{"compound": "(100) MoW2Si6 surface", "space_group": "Fmmm", "system": "6.8 Å thin film", "method": "DFT (r2SCAN)", "mean nearest-neighbour distance [Å]": 2.535, "slab thickness between the outermost nuclei [Å]": 4.585, "minimum nearest-neighbour distance [Å]": 2.514}
{"compound": "(110) ZrNbCN surface", "space_group": "P4/mmm", "system": "6.7 Å thin film", "method": "DFT (PBEsol)", "mean nearest-neighbour distance [Å]": 2.183, "slab thickness between the outermost nuclei [Å]": 4.619, "minimum nearest-neighbour distance [Å]": 2.074}